According to HSE06 hybrid DFT, a complex of Hf-site Sc and Hf-site Ta in ferroelectric orthorhombic hafnium oxide has an association energy (E_F = E_v + E_g/2, energy released on pairing) of 0.25 eV and an association energy (neutral defects, energy released on pairing) of 4.20 eV. According to r2SCAN meta-GGA, a complex of O-site C and Zr-site Ti in baddeleyite (zirconia) (remark: some electrons of C_O–Ti_Zr(-3) may be the host's own) has an association energy ((C_{O}–Ti_{Zr})^{3-} formed from C_{O}^{2-} + Ti_{Zr}^{1-}, energy released on pairing) of -0.43 eV.